[optPBE-vdW] orthorhombic C₃S₂ (No. 64): calculated lowest direct bandgap = 1.983 eV
[r2SCAN] L12 YAl₃: unit-cell edge length a = 4.240 angstrom, D_calc = 3.700 g cm⁻³, avg. NN distance r_NN = 2.998 angstrom [measured: YAl3 (hexagonal, high-temperature): density = 3.6 g/cm³]
[PBEsol] monoclinic KNaSb₂O₄ (No. 5): modulus of rigidity (Hill average) = 15.99 GPa, Young's modulus (Voigt–Reuss–Hill average) = 39.87 GPa, highest zone-center phonon frequency of the computed cell = 587.5 1/cm, Poisson's ratio ν_H in the Hill approximation = 0.246, v_L (polycrystal) = 3.318 km s⁻¹, S-wave velocity of the polycrystalline material = 1.925 km s⁻¹
[PBEsol] tetragonal Ca₄SbTe₂Cl (No. 139): directionally averaged hole effective mass (harmonic mean) = 0.498 mₑ, modulus of rigidity (Hill average) = 23.00 GPa, Young's modulus (Voigt–Reuss–Hill average) = 57.05 GPa, elastic modulus C11 = 92.72 GPa, elastic modulus C12 = 13.56 GPa
[GAM] tetragonal HfThCl₈ (No. 119), (110) plane strained biaxially by +1.5%, remaining dimensions unchanged: mean high-frequency relative permittivity = 3.900, polarization-averaged long-wavelength refractive index = 1.975
[r2SCAN+SOC] rhombohedral CaCu₄P₂ (No. 166): mean density of states in a window of roughly ±0.2 eV centred on E_F = 0.185 states/eV per atom
[HSE06+D3] hexagonal AlS (No. 194): calculated band gap E_g = 2.47 eV
[PBEsol] Hf3ZrCN3 (I4mm): elastic modulus C33 = 580.9 GPa, elastic modulus C44 = 148.3 GPa, Poisson's ratio ν_H in the Hill approximation = 0.227, v_L (polycrystal) = 6.522 km s⁻¹, S-wave velocity of the polycrystalline material = 3.878 km s⁻¹, Debye temperature from elastic constants = 562.7 K
[rVV10] trigonal TiAs₂O₆F₂ (No. 164): formation energy per atom = -1.93 eV/atom
[optB86b-vdW] LaTiAu2Ga (I-4m2): formation energy per atom = -0.58 eV/atom
[PBEsol] ZnSc2SSe3 (P1): mean high-frequency relative permittivity = 6.449, polarization-averaged long-wavelength refractive index = 2.539
[r2SCAN] cubic HfRh₂Zn (No. 225): room-temperature resistivity = 14.0 micro-ohm cm